Calculated properties

rhombohedral tin carbide (SnC) (R3m), Ga substitutional on Sn (Ga_{Sn}) (site 5 of 7), dopant: Ga, 4.76% / PBE / calculated largest gap near EF 1.377 eV / calculated highest occupied to lowest unoccupied eigenvalue gap 0.000 eV
rhombohedral TaSiC₂ (R3m) / PET-OMat-S (machine-learned potential) (remark: without LO-TO splitting) / ω_max(Γ) 722 1/cm
orthorhombic SnSi₂O₆ (C222) / MACE-MPA-0 (machine-learned potential) / cell volume per atom 16 Å³ per atom
trigonal Hf₂ZrSe₆ (P-31m), sheet, 1-layer slab / PBE+D3(BJ) / calculated minimum direct band gap 1.302 eV
GaAlN2 (P3m1), neutral Li interstitial, 36-atom cell, from the pure elements / SevenNet-l3i5 (machine-learned potential) / formation energy 1.6 eV
cubic Ta₆AuSb (Pm-3) / AM05 / cell volume per atom 18 Å³ per atom
Ti₃ZrSe₇Te, sheet / PBEsol / vacuum work function 5.3 eV
(11-20) AlB2-type molybdenum diboride surface, 10.6 Å slab / LDA / calculated energy band gap 0.0 eV [experiment: bulk MoB2 (hexagonal, P6/mmm): band gap 0 eV (metallic, no gap)]
trigonal lithium hexafluorohafnate (Li₂HfF₆) (P-31m), (11-20) surface plane, 10.1 Å slab / SevenNet-l3i5 (machine-learned potential) / surface energy σ 0.8 J m⁻²
In2Ga2As3Sb (Cm), (010) surface, 10.6 Å film / PBEsol / conduction band minimum below the vacuum level 4.2 eV
Sc6AlInN8 (P2) / HSE06 / calculated energy band gap 1.8 eV
rhombohedral BaHfCCl (R3m) / PBE / density of states within about 0.4 eV of the Fermi energy 0.345 states/eV per atom